| Compound | Case | Method | Remark | Anharmonic frequency (Morse estimate) [1/cm] |
|---|---|---|---|---|
| β-Si3N4(0001) with surface densities of 6.0 nm⁻² for NH2 and 6.0 nm⁻² for NH | band of the symmetric N-H stretch of hydrogen-bonded NH2 bonded to Si (one mode per cell) at the reacting site before the step N-MoF5* + NH3 → N-MoF4(NH2)* + HF (earlier: MoF6 binds at N-H and loses F as HF; one surface proton had also moved), simulation cell of 1.5 nm² | r2SCAN+rVV10 | such values missed their lab check in r2SCAN+rVV10; rough for a hydrogen-bonded group | 3328 |